LAK on r²SCAN geometries gives a Ga atom (bonded to 4 O; 3.89 Å from the defect) at an O vacancy holding one H (charge -1; as H on metal; the missing O was bonded to 1 Ga and 3 Zn; nearest metals Zn at 2.0 Å, Ga at 2.2 Å, Zn at 2.5 Å, Zn at 2.5 Å and Zn at 2.7 Å) in amorphous InGaZnO4 of low density (5.53 g/cm³) (remark: such values missed their lab check; a learned potential made the glass; it may ionize in a larger cell; metals trap two of the electrons, and in HSE06 such forms are almost never as stable as charge +1) a C_Q(⁷¹Ga) of 12.3 MHz.